We ran DD-PBE0 on HSE06 geometries on a substitutional nitrogen impurity neighboring a substitutional selenium impurity in Si-I (charge 0, spin 1/2, about C3v symmetry, nucleus: Si with 3 Si at 2.33 to 2.35 Å and 1 Se at 2.42 Å, with the most spin, mean of 3 alike) (remark: the cell is far too small for this state; sensitive to the k-mesh; the isotropic part lacks core polarization) and found that its isotropic hyperfine constant a(²⁹Si) is -10.5 MHz and its ²⁹Si anisotropic hyperfine parameter b (with A∥ = a + 2b) is -5.73 MHz.